crystal	space group	case	theory	remark	result
amorphous In-Ga oxide (In:Ga = 1:2)	-	Ga atom (with a share of the trapped electrons; neighbours O at 1.90, 1.91 and 1.95 Å; nearest metal In at 2.69 Å; 1.46 Å from the defect) at an O vacancy holding one H (charge -1; as H on metal; the missing O was bonded to 1 In and 2 Ga; nearest metals Ga at 1.5 Å, In at 1.6 Å, Ga at 2.3 Å, Ga at 3.3 Å and In at 3.4 Å)	HSE06 ΔSCF on r2SCAN geometries	not checked against measurements; a learned potential made the glass; metals trap two of the electrons, and in HSE06 such forms are almost never as stable as charge +1; without the cell's charged background, about 0.2 eV higher per unit of positive charge	ΔBE(Ga 2p) relative to the Ga mean in the defect-free film -0.64 eV
rutile TiO2 with 1 Y_Ti and 1 Li_i per 16-f.u. cell	-	most stable of the configurations tested, unstressed, P1 space group	r2SCAN+rVV10	not checked against measurements; the rutile cell can't hold a distortion that may lower it	O-projected weight of the valence band edge 0.98; CBM Ti fraction 0.93; CBM O fraction 0.07
reaction SiH2CH3* → CH3* + SiH2* on Mo/Si-terminated tetragonal MoSi2(110)	-	-	harmonic transition-state theory on RPBE//rev-vdW-DF2	-	log₁₀ of the forward rate constant k_f (s⁻¹) at 200 °C 0.0; log₁₀ of the forward rate constant k_f (s⁻¹) at 300 °C 2.3; log₁₀ of the forward rate constant k_f (s⁻¹) at 400 °C 3.9; 300 °C reverse rate constant per site at unit coverages, log10(k/s⁻¹) 6.3
4H-SiC	P63mc, #186	As–Mg complex (AsSi–MgSi), 4H polytype, charge +1, spin 1, on the hexagonal site of Si and the quasi-cubic site of Si, about Cs symmetry, nucleus: C with 3 Si at 1.84 to 1.85 Å and 1 Mg at 2.11 Å, 3.49 Å from the atom with the most spin, mean of 2 alike	DFT-HSE06	-	¹³C hyperfine tensor eigenvalue with the smallest absolute value 0.50 MHz; A(¹³C) principal value (second largest in magnitude) -1.48 MHz; principal ¹³C hyperfine coupling constant of largest magnitude 51.9 MHz; core-polarization correction to the ¹³C Fermi-contact hyperfine coupling -21.2 MHz
aqueous [TiCl3(H2O)3]⁺/[TiCl3(H2O)3] redox couple	-	-	LC-ωPBE-D3(BJ)/SMD//B3LYP-D4 with no outer waters and a literature proton hydration energy	the same calculation in ωB97M-V/SMD missed its lab check; the method's mean absolute error on like measurements is 0.44 V	standard reduction potential E° versus the standard hydrogen electrode 1.20 V
Ta on the Ti site at the (131) twin boundary in C54 TiSi2	-	A = 0.73 nm² per solute, unit cell set with c > b > a	DFT-r2SCAN	not checked against measurements	minimum segregation energy over all sites, relative to a substitutional site in bulk TiSi2 (negative if bound) 0.07 eV
clean (111) surface of Cu2O	-	O atom (bonded to H and C, and to Cu of the surface; donating an H bond to O) of intact adsorbed EtOH, coverage = 0.81/nm2	PBEsol ΔSCF on r2SCAN+rVV10 geometries	not checked against measurements; another termination may be more stable; the surface is metastable, as it has a lower form; includes a rearrangement of the slab	O 1s binding energy shift referenced to O bonded to H and C in gaseous ethanol -0.09 eV
reaction Rh(CH2CHCHCH2)(Cp)* → Rh(cyclo[CCHCHCHCH])(CH2CHCHCH2)* + H* on Rh(111) precovered with 10.2 O per nm²	-	A = 1.57 nm²	harmonic transition-state theory on optB88-vdW//rev-vdW-DF2	the same calculation in rev-vdW-DF2 missed its lab check on clean surfaces' barriers; only an estimate, as no saddle converged; may be too fast, as any rise to the separated fragments isn't counted	log10 γ (reaction probability per gas-phase collision with the surface, no blocking by the layer, 300 °C) 0.0
amorphous In-Ga-Zn oxide (In:Ga:Zn = 2:1:1)	-	Zn atom (bonded to 4 O; 2.63 Å from the defect) at interstitial H (charge -1; as a hydroxyl; nearest metals Zn at 2.6 Å, Ga at 2.7 Å, In at 2.7 Å, In at 2.7 Å and Zn at 3.1 Å)	HSE06 on r2SCAN geometries	such values missed their lab check; a learned potential made the glass; it may ionize in a larger cell; metals trap two of the electrons, and in HSE06 such forms are almost never as stable as charge +1	zinc-67 quadrupolar coupling C_Q 13.1 MHz
Ti-for-W substitution in a freestanding 2H-phase WTe2 monolayer	-	-	rev-vdW-DF2	-	most stable charge state for E_F at midgap -1 e
solid C12H24B2O4 (SMILES CC1(C)OB(B2OC(C)(C)C(C)(C)O2)OC1(C)C)	-	molecular solid, space group P21/c, 2 f.u. per primitive cell, ordered approximation to the disordered crystal	r2SCAN-D4//rev-vdW-DF2	the same calculation in rev-vdW-DF2 missed its lab check on differences between like compounds	static sublimation energy without vibrational contributions 98.3 kJ/mol; molar sublimation enthalpy Δ_subH_m(298 K) 94.1 kJ/mol; DFT-D4 dispersion term in the electronic sublimation energy 62.1 kJ/mol
InGaZnO4	P2/m, #10	W–F complex (W_In–F_i), Ga and Zn ordered in rows, charge +1, spin 1/2, on the In site with 6 O at a mean 2.19 Å, about Cs symmetry, nucleus: Ga with 5 O at 1.86 to 2.09 Å, 3.64 Å from the atom with the most spin	r2SCAN on HSE06 geometries	sensitive to the k-mesh	C_Q(⁶⁹Ga) 22.0 MHz; spin density integrated over the atom's Voronoi cell 0.002 electrons
isolated In adatom on Os(0001)	-	-	r2SCAN+rVV10	this method missed its lab check on metal adatoms	adsorption energy relative to the free atom (negative = bound) -3.511 eV
gaseous Ta(NH2)5	-	name: pentaamidotantalum	G0W0@ωB97X-D3(BJ)//ωB97X-D3(BJ)	not checked against measurements	E_B of occupied level 13 (numbered from the HOMO, degenerate levels grouped) 25.3 eV; E_B of occupied level 14 (numbered from the HOMO, degenerate levels grouped) 25.8 eV
Sn-doped polar orthorhombic ZrO2 (Pca2₁) with Sn on 6.25% of cation sites	-	(001) film, -2% biaxial strain, Zr30Sn2O64 SQS cell, homogeneous polarization switching via the tetragonal phase	HSE06 on r2SCAN+rVV10 geometries	not checked against measurements	barrier height for polarization switching 41.1 meV per formula unit
wurtzite ZnO(10-10) face after fluorination to 11.9 F atoms per nm²	-	Hf atom (bonded to 4 Cl, and to O and F of the surface) of intact adsorbed HfCl4, coverage = 0.75/nm2	r2SCAN on r2SCAN+rVV10 geometries	the surface is metastable, as it has a lower form; at best metastable, as a reacted form is lower; a bond of the surface opens	Hf Bader charge (ground state) 2.51 e; final-state partial charge on Hf from Bader analysis, including the charge of the core hole 2.54 e; ΔN_Bader of the adsorbate (core-hole state minus ground state, overestimates charge transfer) 0.37
Bi at the coincidence-lattice interface between Cu(111) and Si-terminated 3C-SiC(111)	-	interfacial solute density of one atom per 0.72 nm², 13:9 surface cells in coincidence at 13.9°, SiC side strained by -1.4% and -1.4%	DFT-r2SCAN	this method missed its lab check; an idealized interface, with no sites tried inside the SiC; the conductor would break within itself first	effect of solute on work of separation, per solute atom, Rice-Wang (positive = cohesion-enhancing, negative = embrittling), Cu-side fracture surface carrying the solute -2.12 eV; ΔW_sep per unit area, solute staying with the Cu slab on separation -0.47 J m-2
exchange reaction TaBr5(g) + SiH(CH3)3(g) → TaHBr4(g) + SiBr(CH3)3(g)	-	-	r2SCAN-D4//ωB97X-D3(BJ)	not checked against measurements	298 K reaction enthalpy 6.9 kJ/mol
the reaction AlH(CH3)2* → AlH(CH3)* + CH3* on Al-terminated γ-TiAl(110) precovered with 8.8 Cl per nm²	-	1.37 nm² cell	RPBE//rev-vdW-DF2	the surface itself rearranges; the layer rearranges into a lower form than its reference; it may split as it lands; the layer has a lower arrangement that the search missed; counts from the reactant's rearranged layer; the top may be too high, as its layer is in a higher form than the reactant's; the search may have missed a lower arrangement of the layer; may include a further rebuilding of the surface; the layer is metastable	activation energy (E_a) relative to the adsorbed reactant state 1.25 eV
zinc-blende Si0.5Ge0.5	-	vanadium interstitial defect, an ordered alloy, charge 0, spin 1/2, about C3v symmetry, nucleus: Ge with 4 Si at 2.40 to 2.48 Å and 1 V at 2.78 Å, 2.78 Å from the atom with the most spin, mean of 3 alike	DD-PBE0 on HSE06 geometries	the ground state is unsure	spin density integrated over the atom's Voronoi cell 0.039 electrons
polar orthorhombic (Pca21) ZrO2 with K on 6.25% of the cation sites and compensating vacancies on 4.69% of the O sites	-	stress-free, one quasi-random Zr30K2O61 cell, uniform polarization reversal through the tetragonal structure	HSE06 on r2SCAN+rVV10 geometries	not checked against measurements; a more distorted form of the stress-free polar phase is lower; the tetragonal structure is distorted; the reversed state isn't stable	E_b to reach the tetragonal phase 12.0 meV per formula unit
Ru	P63/mmc, #194	pair of substitutional titanium (replacing ruthenium) and interstitial oxygen atoms, pair at 1.83 Å in a cell of 96 lattice sites, no bridging host atoms, 3 Ru in the first shell of O	DFT-r2SCAN	not checked against measurements	binding energy (positive for attraction) 1.051 eV
Ni migration in bulk Cu	-	-	RPBE	the same calculation in r2SCAN missed its lab check	migration energy of the Ni–vacancy pair on Cu sites 0.99 eV
HfSe2-supported ZrSSe layer (Se-Zr-S upward) in AbC BaC registry	-	site order bottom to top, uppercase = anion, coherently strained layers	DFT (LDA)	not checked against measurements	total energy minus that of the AbC AcB-stacked structure -0.04 meV per unit cell; d_int (distance between the layers' facing atomic planes) 2.947 Å; electrostatic potential offset between vacuum plateaus (top minus bottom) -102.1 mV; rigid-layer shear mode frequency 14.2 cm-1; interlayer breathing mode of rigid layers 33.8 cm-1
Si monovacancy near the interface between SiO2 and Si(111)	-	0.7 Å into the Si from interface 2, at a site bonded to 1 O + 3 Si, Fermi level at the VBM of Si, against Si	DFT-HSE06	one site in one model; a nearby site is lower; a lower state of another sort isn't counted; the defect moves or rebonds away from this site; not checked against measurements	E_f (q = +2) 4.28 eV
amorphous In-Ga-Zn-O (In:Ga:Zn = 3:2:1)	-	O atom (bonded to 1 In and 2 Ga at 1.89 to 2.08 Å), non-defective cell, melt-quench realization 6	DFT-r2SCAN	such values missed their lab check; a learned potential made the glass	NQCC C_Q for ¹⁷O 5.37 MHz; asymmetry η_Q of the quadrupole coupling tensor 0.12
amorphous In-Ga-Zn-O (In:Ga:Zn = 5:1:6)	-	In atom (with a share of the trapped electrons; neighbours O at 2.10, 2.14 and 2.30 Å; nearest metal Zn at 2.93 Å; 1.77 Å from the defect) at an O vacancy (charge 0; the missing O was bonded to 1 In and 3 Zn; nearest metals In at 1.8 Å, Zn at 1.9 Å, Zn at 2.1 Å, Zn at 2.7 Å and Zn at 3.7 Å)	DFT-r2SCAN	such values missed their lab check, which had only other elements; a learned potential made the glass; the sign means little, as η is near 1	quadrupole coupling constant C_Q of ¹¹⁵In -304 MHz; asymmetry η_Q of the quadrupole coupling tensor 0.93
β-Si3N4(0001) with 6.0 × 10^14 cm⁻² OH and 6.0 × 10^14 cm⁻² NH	-	etch step (*N)2(*NH)SiF + HF(g) + NH3(g) → (*N)2SiF2···*NH2 + NH3(g) (HF adding across the Si-N back bond (to *NH), with NH3 as the proton's relay), cell area 1.50 nm²	r2SCAN+rVV10	a proton is already shared or passed in the adsorbed state; the surface is metastable, as it has a lower form	ΔZPE of co-adsorption of both reactants, pre-reaction 0.18 eV
missing O atom near the SiO2-on-4H-SiC interface on the polar faces (model 3)	-	in a-SiO2 0.8 Å from interface 1, the Si-face 4H-SiC(0001)/a-SiO2 interface	HISS	one site in one model; shallow levels aren't counted	equilibrium charge state for E_F = E_VBM of 4H-SiC 2 e; stable charge q for a Fermi energy at the 4H-SiC conduction-band edge 0.00 e
yttrium-doped GaSb (F-43m) with a dopant concentration of 5.5×10²⁰ atoms/cm³ (3.12% of the gallium replaced)	-	neutral-dopant supercell, cell held at the pristine r2SCAN+rVV10 lattice, point symmetry 3m at the site, spin-orbit coupling omitted	LAK on r2SCAN geometries	not checked against measurements; another form is close in energy, and other methods may prefer it	avg. energy of the Y d level in the CB (vs. VBM) 1.11 eV; offset from the valence band maximum to the low-energy edge of the yttrium d resonance in the conduction band 0.81 eV; top of the Y-derived d level resonant in the conduction band, referenced to E_v 1.25 eV; proportion of states occupied in the conduction-band Y d level 0.0 %; Y site-projected character of the CB-resonant Y d state 31 %
reactant complex of the gas-phase abstraction Cu(dmap)2 + OH → Cu(CH3N(CH2)CH2CH(CH3)O)(dmap) + H2O	-	singlet; dmap: 1-dimethylamino-2-propoxide	ωB97X-D3(BJ)	-	C–H separation for the bond that undergoes scission in the reaction 1.10 Å; MBO(C–H) for the bond broken during the reaction 0.94; O-H internuclear distance for the bond formed in going from reactants to products 2.35 Å; oxygen-hydrogen bond order from Mayer analysis for the bond that the reaction forms 0.00
(111) surface of β-PbF2	-	ligand transfer F* + SiHCl(CH3)2 → Cl* + SiHF(CH3)2, which hands Cl to a top Pb atom (originally bonded to 7 F), cell area 1.35 nm²	rev-vdW-DF2//r2SCAN+rVV10	not checked against measurements; may include a rearrangement of the surface; other bonds change too	energy of the separated products relative to the most strongly bound state found 0.57 eV